DFT results

OH⁻-induced Si–N scission of Si(OSiH3)2(OH)-NHSiH3 (SiON cluster model) in water, plus 3 explicit H2O, etchant conc. 1 M, proceeding associatively / r²SCAN-D4/SMD//B3LYP-D4 (remark: this method missed its lab check; in ωB97M-V/SMD it lies below a neighboring minimum, so is no barrier from that side) / Gibbs free energy of TS3 (Si-N bond cleavage and H transfer) relative to the separated reactants at 25 °C 15.6 kJ mol⁻¹
Si–Si bond breaking by F⁻ attack on SiH(SiH3)(OH)-SiH3 in water (cluster model for Si), plus 3 explicit H2O, etchant conc. 1 M, proceeding associatively / DLPNO-CCSD(T)/CBS//B3LYP-D4 plus ωB97M-V/SMD solvation (remark: this method missed its lab check; in ωB97M-V/SMD it lies below a neighboring minimum, so is no barrier from that side) / TS3 free energy referenced to the free reactants (H transfer, 25 °C) 54.2 kJ mol⁻¹
Si–O bond cleavage in Si(OSiH3)2(OH)-OSiH3 (a cluster model of SiO2) by HF together with H3O⁺ in aqueous solution, 3 additional explicit water molecules, 1 M preassociated etchant, associative pathway / ωB97M-V/C-PCM//B3LYP-D4 (remark: this method missed its lab check; in ωB97M-V/SMD it lies below a neighboring minimum, so is no barrier from that side) / G(TS3, Si-O breaking) − ΣG(isolated reactants) at 25 °C 37.4 kJ mol⁻¹
aqueous cleavage of the Ti-N bond of Ti(NH2)3-NHTi(NH2)3 (a cluster model of a nitrogen-rich nitride of Ti) by HF with H3O⁺, pathway with the new ligand coordinating to the metal first, 3 additional explicit waters, preformed etchant complex at 1 mol/L / ωB97M-V/SMD//B3LYP-D4 (remark: this method missed its lab check; the vibrations don't confirm a saddle; includes the metal's uptake of water; the metal may hold too few waters; forms with a further bridge, which can be much lower, were left out) / G(TS3, Ti-N breaking) − ΣG(isolated reactants) at 25 °C -452.9 kJ mol⁻¹
splitting in aqueous solution, by the F⁻ anion with the NH4⁺ cation, of the Si–N bond in the Si(OH)3-NHSiH3 cluster used to model silicon nitride, 3 additional explicit water molecules, 1 M preassociated etchant, associative pathway / ωB97M-V/SMD//B3LYP-D4 (remark: this method missed its lab check; in ωB97M-V/SMD it lies below a neighboring minimum, so is no barrier from that side) / Gibbs free energy of TS3 (Si-N bond cleavage and H transfer) relative to the separated reactants at 25 °C 14.2 kJ mol⁻¹
Si–O bond cleavage in Si(OSiH3)2(OH)-OSiH3 (a cluster model of SiO2) by H3PO4 together with H3O⁺ in aqueous solution, 3 additional explicit water molecules, 1 M preassociated etchant, associative pathway / PBE0-D3(BJ)/SMD//B3LYP-D4 (remark: this method missed its lab check; in ωB97M-V/SMD it lies below a neighboring minimum, so is no barrier from that side) / G(TS3, Si-O breaking) − ΣG(isolated reactants) at 25 °C 63.9 kJ mol⁻¹
aqueous Si–O scission in a Si(OH)F2-OSiH3 cluster used to model SiO2 (H2O as the attacking species, H2PO4⁻ as the assisting anion), plus 3 explicit H2O, etchant conc. 1 M, proceeding associatively / LC-ωPBE-D3(BJ)/SMD//B3LYP-D4 (remark: this method missed its lab check; in ωB97M-V/SMD it lies below a neighboring minimum, so is no barrier from that side) / TS3 free energy referenced to the free reactants (H transfer, 25 °C) 26.9 kJ mol⁻¹
Si–O bond scission by HF in water for the SiH3–OSiH3 cluster model of hydrogen silsesquioxane (HSQ), plus 3 explicit H2O, etchant conc. 1 M, proceeding associatively / ωB97M-V/SMD//B3LYP-D4 (remark: this method missed its lab check; no saddle was found, so a constrained structure stands in for it) / G(TS3, Si-O breaking) − ΣG(isolated reactants) at 25 °C 26.1 kJ mol⁻¹
aqueous Si-N acid hydrolysis of Si(NH2)2F-NHSiH3 (SiN cluster model) with H3O⁺, plus 3 explicit H2O, etchant conc. 1 M, proceeding associatively / PBE0-D3(BJ)/SMD//B3LYP-D4 (remark: this method missed its lab check; in ωB97M-V/SMD it lies below a neighboring minimum, so is no barrier from that side) / TS3 Gibbs energy vs. free reactants (2 H transfers, 25 °C) -25.9 kJ mol⁻¹
Si-Ge bond breaking by HF2⁻(aq) in SiGe modeled as a Si(GeH3)2(OH)-GeH3 cluster, plus 3 explicit H2O, etchant conc. 1 M, proceeding associatively / LC-ωPBE-D3(BJ)/SMD//B3LYP-D4 (remark: this method missed its lab check; in ωB97M-V/SMD it lies below a neighboring minimum, so is no barrier from that side) / TS3 free energy referenced to the free reactants (H transfer, 25 °C) 81.6 kJ mol⁻¹
reaction of HF with Si(OH)3–GeH3 (model compound for SiGe) that cleaves the Si–Ge linkage in aqueous solution, plus 3 explicit H2O, etchant conc. 1 M, proceeding associatively / ωB97M-V/SMD//B3LYP-D4 (remark: this method missed its lab check; in ωB97M-V/SMD it lies below a neighboring minimum, so is no barrier from that side) / TS3 free energy referenced to the free reactants (H transfer, 25 °C) 27.2 kJ mol⁻¹
the aqueous cleavage of the Si-N bond of Si(NH2)3-N(SiH3)2 (a cluster model of silicon nitride) by water (helped by NH3), 3 further explicit waters, etchant at 1 mol/L, associative path / ωB97M-V/SMD//B3LYP-D4 (remark: this method missed its lab check; in ωB97M-V/SMD it lies below a neighboring minimum, so is no barrier from that side) / TS3 Gibbs energy vs. free reactants (2 H transfers, 25 °C) 40.8 kJ mol⁻¹